First-principles data

compound	case	method	remark	result
amorphous HfO2 with 6.7 OH per 100 Å² of surface	reaction O-H* + Hf(NMe2)4 → O-Hf(NMe2)3* + HNMe2 (Hf(NMe2)4 = tetrakis(dimethylamido)hafnium) at a full inhibitor layer of (3-aminopropyl)triethoxysilane (bound by APTES + H* → SiC7H18NO2* + C2H6O; 1.7 per nm²), less one molecule per cell,, 1.19 nm² periodic slab, gas held at 10 Pa	transition-state theory on r²SCAN+rVV10	not checked against measurements; one patch of a glass that a learned potential made; the reference layer relaxed to a lower form; with estimated vibrations	Arrhenius activation energy at 250 °C, relative to the adsorbed state 0.35 eV; log₁₀ of the Arrhenius prefactor for the surface reaction starting from the adsorbed state, in s⁻¹, at 250 °C 13.1; log10[k(250 °C)/s⁻¹] for the adsorbed precursor state reacting 9.7; log10 of the back-reaction rate constant in s⁻¹ at 250 °C 8.4; log10 of the reaction probability at 250 °C 0.0
α-cristobalite SiO2(101) with 4.9 OCH3 per nm²	reaction OMe* + MoOCl4 → MoOCl4(OMe)* (bound by one of its O in the place of that OMe), 1.63 nm² cell, gas at 10 Pa	transition-state theory on optB88-vdW//r²SCAN+rVV10	r2SCAN+rVV10 missed its lab check on sticking probabilities; an unconfirmed saddle; with estimated vibrations	Arrhenius activation energy at 250 °C, relative to the adsorbed state 1.22 eV; log10[k(250 °C)/s⁻¹] for the adsorbed precursor state reacting 0.1; log10 of the back-reaction rate constant in s⁻¹ at 250 °C 2.5; log10 of the site-normalised forward rate (s⁻¹) at 250 °C, reverse step neglected -6.7
amorphous Al2O3 with 7.2 OH per 100 Å² of surface	reaction O-H* + InCp → O-In* + CpH (InCp = (cyclopentadienyl)indium) at a full inhibitor layer of aniline (bound by aniline + OH* → C6H6N* + H2O; 4.5 per nm²), less one molecule per cell,, 1.11 nm² periodic slab, gas held at 10 Pa	transition-state theory on rev-vdW-DF2//r²SCAN+rVV10	not checked against measurements; one patch of a glass that a learned potential made; the slab has a lower form; with estimated vibrations	Arrhenius activation energy at 250 °C, relative to the adsorbed state 0.87 eV; log10[k(250 °C)/s⁻¹] for the adsorbed precursor state reacting 3.9; log10 of the back-reaction rate constant in s⁻¹ at 250 °C 0.7; log10 of the reaction probability at 250 °C -9.5
W (110), bare	reaction Mo(C6H6)2 → C12H11Mo* + H* (by C-H scission) at a full inhibitor layer of butanethiol (bound by BuSH → C4H9S* + ½ H2; 6.1 per nm²), 1.48 nm² periodic slab, gas held at 10 Pa	transition-state theory on r²SCAN+rVV10	not checked against measurements; from a constrained structure, not a true saddle; the inhibitors move aside, over an unknown barrier; with estimated vibrations	Arrhenius activation energy at 250 °C, relative to the adsorbed state 6.26 eV; log₁₀ of the Arrhenius prefactor for the surface reaction starting from the adsorbed state, in s⁻¹, at 250 °C 11.9; log10[k(250 °C)/s⁻¹] for the adsorbed precursor state reacting -48.3
bare (100) face of TiN	reaction C2H3O2* + H2 → AcOH + H* at a full inhibitor layer of acetic acid (bound by AcOH → C2H3O2* + ½ H2; 5.6 per nm²), 1.78 nm² periodic slab, gas held at 10 Pa	transition-state theory on r²SCAN+rVV10	this method missed its lab check on layers' densities and losses; a lower path may exist; the saddle may be that of another motion; the top comes before the co-reactant splits	Arrhenius activation energy at 250 °C, relative to the adsorbed state 1.23 eV; log₁₀ of the Arrhenius prefactor for the surface reaction starting from the adsorbed state, in s⁻¹, at 250 °C 11.9; log10[k(250 °C)/s⁻¹] for the adsorbed precursor state reacting 0.0; log10 of the back-reaction rate constant in s⁻¹ at 250 °C 12.7; log10 of the reaction probability at 250 °C -25.7
Cu (110), bare	reaction [C4H9S]* + HfCl4 → Cl* + [C4H9S]HfCl3 at a full inhibitor layer of butanethiol (bound by BuSH → C4H9S* + ½ H2; 5.6 per nm²), less one molecule per cell,, 1.08 nm² periodic slab, gas held at 10 Pa	transition-state theory on r²SCAN+rVV10	not checked against measurements; from a constrained structure, not a true saddle; the products lie above the transition state; the top may be a constrained point on the way into the layer; with estimated vibrations	Arrhenius activation energy at 250 °C, relative to the adsorbed state 0.60 eV; log₁₀ of the Arrhenius prefactor for the surface reaction starting from the adsorbed state, in s⁻¹, at 250 °C 12.6; log10[k(250 °C)/s⁻¹] for the adsorbed precursor state reacting 6.9; log10 of the reaction probability at 250 °C -6.1
Ru (0001), bare	reaction C6H9* + H2 → BuCCH + H* at a full inhibitor layer of 1-hexyne (bound by BuCCH → C6H9* + ½ H2; 6.3 per nm²), 1.57 nm² periodic slab, gas held at 10 Pa	transition-state theory on r²SCAN+rVV10	this method missed its lab check on layers' densities and losses; a higher saddle may lie on the way; a lower path may exist	Arrhenius activation energy at 250 °C, relative to the adsorbed state 1.28 eV; log₁₀ of the Arrhenius prefactor for the surface reaction starting from the adsorbed state, in s⁻¹, at 250 °C 9.7; log10[k(250 °C)/s⁻¹] for the adsorbed precursor state reacting -2.7; log10 of the back-reaction rate constant in s⁻¹ at 250 °C -0.9; log10 of the reaction probability at 250 °C -14.8